Computed values

- amorphous Ga2O3, O atom (neighbours Ga at 1.85 Å (which has 4 O), Ga at 1.89 Å (4 O), Ga at 2.05 Å (5 O); 3.57 Å from the defect) at an O vacancy (charge 0; the missing O was bonded to 2 Ga; nearest metals Ga at 1.3 Å, Ga at 1.6 Å, Ga at 3.0 Å, Ga at 3.5 Å and Ga at 3.7 Å): r²SCAN with a full core hole (remark: such values missed their lab check; a learned potential made the glass; includes a lasting rearrangement of the glass) defect-induced shift of the same atom's O K-edge onset -0.42 eV, E_centroid(with defect) − E_centroid(without defect) for the same atom's O K-edge absorption 0.31 eV
- wurtzite GaN co-doped with Zn (33.3% of cation sites) and Nb (16.7% of cation sites), unstressed single-domain crystal, disorder represented by a single Ga₂₄Zn₁₆Nb₈N₄₈ quasirandom cell: r²SCAN+rVV10 clamped-ion piezoelectric constant e33 -0.95 C/m2, internal-relaxation part of the piezoelectric stress coefficient e33 2.41 C/m2, elastic constant C33 without internal-strain relaxation 402 GPa
- gaseous Ag(PH3)⁻, in loosely held pieces, anion of: (phosphine)silver: ωB97M-V//ωB97X-D3(BJ) ground-state multiplicity 1
- bare Rh(111) surface, Ru atom (in C8H10O2Ru; bonded to 6 C, and to Rh of the surface) of the adsorbed product of the step Ru(dmbd)(CO)3 → Ru(dmbd)(CO)2* + CO* (dmbd = 2,3-dimethylbutadiene), coverage = 1.01/nm2: r²SCAN+rVV10 (remark: the product may have lower forms) smallest bonded Ru–C distance 1.99 angstrom, distance from Ru to its farthest bonded C neighbor 2.22 angstrom, distance from adsorbate Ru to the bonded surface Rh atom 2.61 angstrom, height z (z = 0 at the top heavy atom of the adsorbate-free surface) 2.2 angstrom
- hydroxylated m-ZrO₂(1̄11) with 4.5 × 10¹⁴ bridging OH/cm², H2 adsorbed on a full inhibitor layer of aniline (bound by aniline + OH* → C6H6N* + H2O; 2.3 per nm²), surface cell area 1.33 nm²: ωB97M-V//r²SCAN+rVV10 (remark: r2SCAN+rVV10 missed its lab check on layers' densities and losses) energy change on adsorption of the intact molecule (negative if bound) -0.10 eV
- a-InGaZnO (In:Ga:Zn = 3:2:1), In atom (with a share of the trapped electrons; neighbours O at 2.04, 2.21, 2.39 and 2.39 Å; H at 1.89 Å; nearest metal Ga at 2.68 Å; 1.74 Å from the defect) at an O vacancy holding one H (charge -1; as H on metal; the missing O was bonded to 3 In and 1 Ga; nearest metals Ga at 1.6 Å, In at 1.7 Å, In at 2.3 Å, In at 2.5 Å and Ga at 3.7 Å): r2SCAN (remark: a learned potential made the glass; it may ionize in a larger cell; metals trap two of the electrons, and in HSE06 such forms are almost never as stable as charge +1) gain ΔNs in sphere-integrated s-state occupation, referenced to the same atom in the defect-free system 0.07
- pristine Ru(0001), reaction Ru(EtCp)2 → C14H17Ru* + H* (by C-H scission; Ru(EtCp)2 = bis(ethylcyclopentadienyl)ruthenium) at a full inhibitor layer of acetylacetone (enol) (bound by Hacac → C5H7O2* + ½ H2; 2.5 per nm²), surface cell area 1.57 nm²: optB88-vdW//r²SCAN+rVV10 (remark: not checked against measurements; from a constrained structure, not a true saddle; the inhibitors move aside, over an unknown barrier) TS energy relative to separated reactants 0.04 eV, surface reaction barrier starting from the adsorbed state 1.21 eV, transition-state energy difference between the inhibited and uninhibited surfaces (inhibited − uninhibited, each at its best site) 1.72 eV
- β-Si₃N₄(0001) with 6.0 OH/nm² and 6.0 NH/nm², reaction OH* + AcOH → OAc* + H2O (AcOH = acetic acid), surface cell area 1.50 nm²: rev-vdW-DF2//r²SCAN+rVV10 (remark: not checked against measurements; the slab has a lower form) ΔEr for forming the adsorbed products from the non-interacting reactants -0.14 eV, E(separated products) − E(separated reactants) 0.00 eV, by-product desorption energy 0.15 eV
- intermediate in the gas-phase protonolysis reaction AlCl₃ + N₂H₄ → Al(NH₂NH)Cl₂ + HCl, singlet, whose only reacting bonds are the old H-N and the new Al-N, off the path: ωB97M-V//ωB97X-D3(BJ) (remark: not checked against measurements) 298 K enthalpy referenced to the isolated reactants 6.2 kJ/mol
- pyridine adsorbed on Ir(111), with a quarter layer of O in fcc hollows (2×2), molecular adsorption, coverage 0.98 nm⁻²: rev-vdW-DF2 (remark: not checked against measurements; at best metastable, as a reacted form is lower in r2SCAN+rVV10) E_ads (negative for stable adsorption) -1.51 eV
- a-InGaZnO (In:Ga:Zn = 2:1:2), O atom (bonded to 1 In, 1 Ga and 2 Zn; 2.72 Å from the defect) at an O vacancy holding one H (charge -1; as H on metal; the missing O was bonded to 1 In, 1 Ga and 1 Zn; nearest metals Ga at 1.8 Å, Zn at 2.0 Å, In at 2.5 Å, Zn at 3.0 Å and Zn at 3.3 Å): r2SCAN (remark: not checked against measurements; a learned potential made the glass; it may ionize in a larger cell; metals trap two of the electrons, and in HSE06 such forms are almost never as stable as charge +1; includes a lasting rearrangement of the glass; without the cell's charged background, about 0.2 eV higher per unit of positive charge; with the core hole its sign may differ) initial-state O 1s core-level binding energy shift relative to the O average in the defect-free film 0.34 eV, O 1s binding energy shift in the initial-state approximation, relative to the same atom without the defect 0.00 eV
- 4H-carborundum, Alᵢ, 4H structure, charge state +3, orientationally averaged, electron-phonon scattering not included: r²SCAN + T-matrix and Boltzmann transport (remark: this method missed its lab check on dopants that give free carriers; the defect's scattering is probably a little low) lattice thermal conductivity (LTC) with 1 × 10^17 defects/cm^3 at T = 300 K 428 W/mK, phonon thermal conductivity at 300 K and a defect density of 1 × 10¹⁸ cm⁻³ 423 W/mK, lattice thermal conductivity at 300 K for a defect concentration of 1 × 10¹⁹ cm⁻³ 384 W/mK, κ_latt(300 K) at a defect concentration of 1×10²⁰ cm⁻³ 264 W/mK, lattice part of the thermal conductivity at 300 K with 1 × 10²¹ defects per cm³ 128 W/mK
- diamond cubic Si (space group Fd-3m), As on Si's site next to As on Si's site, in its lowest form at each charge: HSE06 Ω_rel at q = 0 5.5 Å3, biaxial strain coefficient of the formation energy, (001) plane, tensile strain positive, charge state q = 0 -42 meV/%, lowest slope of formation energy vs. tensile strain among defect orientations, uniaxial stress along [110], charge 0 -50 meV/%, strain sensitivity of the defect formation energy under [110] uniaxial tensile stress, signed maximum over orientations (q = 0) 11 meV/%
- V_O in a-In-Ga-Zn-O (In:Ga:Zn = 2:1:1), realization no. 1 of the 171-atom cell: HISS + transition-state theory with r²SCAN prefactors (remark: a learned potential made the glass; not checked against measurements; corrected for the glass's own relaxation) Arrhenius activation energy of the defect diffusivity (q = +2, 100–400 °C) 1.74 eV, log10 of the Arrhenius prefactor of the diffusivity in cm²/s for charge +2 between 100 and 400 °C -0.1
- polar o-Hf₀.₅Zr₀.₅O₂ with 6.25% of the cations replaced by Ga and 1.56% of the O sites left vacant as compensation, (001) thin film, in-plane biaxial strain -1%, one Hf₁₅Zr₁₅Ga₂O₆₃ quasirandom supercell, homogeneous ferroelectric switching along the Pbcm path in which O²⁻ penetrates the cation planes: PBEsol (remark: the same calculation in r2SCAN+rVV10 missed its lab check; real films switch at far lower fields) theoretical intrinsic coercivity from the steepest slope of the polarization-reversal path, forward 15.8 MV/cm, Ec (intrinsic, max. path slope, backward) 14.0 MV/cm
- short-circuited WN(0001)/Hf₀.₅Zr₀.₅O₂(001)/WN(0001) capacitor with a polar Pca2_1 film and N-terminated electrodes, 8 cation planes in the ordered alloy film, lattice mismatch taken up by straining the NiAs-type WN, sharp-interface monodomain model, polarization relative to the cubic fluorite parent: PBEsol in Quantum ESPRESSO on r²SCAN+rVV10 geometries (remark: the same calculation in HSE06 missed its lab check; the electrode is strained by up to 7.2%; the relaxation didn't fully converge; an electrode reconstructed) electron barrier Φe at the interface with negative bound polarization charge 1.11 eV, n-type Schottky barrier with polarisation pointing towards the interface 2.50 eV, EF − EV at the interface that the polarisation points away from 2.98 eV, φBp at the interface where P points from the film into the electrode 1.60 eV
- PtAl (space group P2₁3, #198), free-standing [100] NW (diameter 1.58 nm), 66 atoms per unit cell, composition Al₃₃Pt₃₃: r2SCAN average relaxation-induced bond strain with respect to the ideal as-cut geometry -0.8 %, largest center-to-center distance between atoms across the nanowire 15.4 angstrom
- low-density a-InGaZnO₄ (ρ = 5.53 g/cm³), In atom (neighbours O at 2.06, 2.13, 2.14, 2.19 and 2.22 Å; nearest metal Ga at 3.00 Å; 3.96 Å from the defect) at an O vacancy (charge +2; the missing O was bonded to 3 In and 1 Ga; nearest metals In at 1.7 Å, Ga at 2.5 Å, In at 2.5 Å, In at 2.6 Å and Zn at 3.0 Å): r2SCAN (remark: such values missed their lab check, which had only other elements; a learned potential made the glass; includes a lasting rearrangement of the glass) QCC C_Q for In-115 -232 MHz, quadrupole asymmetry parameter η 0.48
- Ni(CH₂CHCH₂)(CH₂CHCH) on Al/Ni-terminated NiAl(110): optB88-vdW//rev-vdW-DF2 (remark: the same calculation in rev-vdW-DF2 missed its lab check) formation energy relative to Ni(s), CH₄(g) and H₂(g) 6.21 eV
- polar orthorhombic (Pca21) HfO2 with Cd on 6.25% of the cation sites and compensating vacancies on 3.12% of the O sites, stress-free, one quasi-random Hf30Cd2O62 cell, single domain, axis 1 the long one and 3 along the polarization as counted from fluorite: HSE06 (remark: not checked against measurements) piezoelectric strain constant d33 -1.0 pm/V, piezoelectric strain constant d31 -3.1 pm/V, piezoelectric strain constant d32 -2.0 pm/V, piezoelectric strain constant d15 -2.8 pm/V, piezoelectric strain constant d24 4.9 pm/V, d33,f (clamped film, along c) -2.56 pm/V
- gaseous VMe⁻, anion of: methylvanadium: ωB97M-V//ωB97X-D3(BJ) ground-state multiplicity 4
- an O vacancy near the interface of Si4O5N2 on Si(001), 0.3 Å into the amorphous Si4O5N2 from interface 1, total charge 0, reaction: Si-Si + NH3 → Si-NH2 + H-Si: r²SCAN + transition-state theory with a kT/h prefactor (remark: one path at one site in one model; an end point may not be fully relaxed; more than one step, with one saddle converged; not checked against measurements) base-10 logarithm of the zero-point-corrected forward rate in s⁻¹ at 125 °C -10.5, base-10 logarithm of the zero-point-corrected forward rate in s⁻¹ at 400 °C -0.7, log10 of the ZPE-corrected reverse rate constant in s⁻¹ at 125 °C -21.0, log10 of the ZPE-corrected reverse rate constant in s⁻¹ at 400 °C -6.9
- Sc_Al at the 180° (101̄0) domain wall in wurtzite AlN, IDB* (zigzag), biaxial (0001) strain of +4%, defect charge state 0, areal density on the wall 1/(94 Å²): r²SCAN+rVV10 (remark: not checked against measurements) defect-to-DW binding energy (positive means attraction) 0.164 eV, absolute energy difference between the two domains 0.000 eV
- W5 cluster on Ta(110), lowest-energy isomer identified, without surface reaction: r²SCAN+rVV10 (remark: this method missed its lab check) energy gain per atom on clustering of isolated adatoms (positive if clustering is favorable) 0.65 eV, E_detach (one atom to an isolated adatom) 0.69 eV, formation energy per atom relative to the bulk metal 1.21 eV, per-atom atomisation energy of the adsorbed cluster into gas-phase atoms, leaving the clean slab 7.14 eV, reaction energy for dissociation into adsorbed fragments of 3 and 2 atoms 1.33 eV